DFT results

Within HSE06, In3OsHf2 (P63/mmc) is found to have an electronic density of states near the Fermi level (within about 0.4 eV) of 0.508 states/eV per atom.
AlCoSi (P4/nmm) was studied in r²SCAN (remark: doubtful: it includes the strain energy of another functional's geometry), where its formation energy equals -0.39 eV per atom.
ZrHfSc2N4 (P4/mmm) ((1,1) superlattice) was studied in r²SCAN, where its average volume per atom equals 11.6 Å³ per atom.
NiPt2Ta (I4/mmm) was studied in r²SCAN, where its reflectivity R(λ = 589 nm) equals 53.13 %, its refractive index n (λ = 589 nm) equals 5.172, its k at 589 nm equals 2.458, its refractive index n (λ = 193 nm) equals 1.353 and its k at 193 nm equals 2.261.
Within SCAN, W2SiGe3 (Amm2) (remark: doubtful: it includes the strain energy of another functional's geometry) is found to have a formation energy of -0.01 eV per atom.
Within r²SCAN, TiZrHfN (Cm) ((1,1) superlattice) is found to have a formation energy of -1.03 eV per atom.
Within r²SCAN, CMo2 (P-3m1) is found to have an electronic density of states near the Fermi level (within about 0.4 eV) of 0.510 states/eV per atom.
Within PBEsol, Nb3Ta3Te2 (R-3) ((2,2) superlattice) is found to have an average volume per atom of 17.9 Å³ per atom.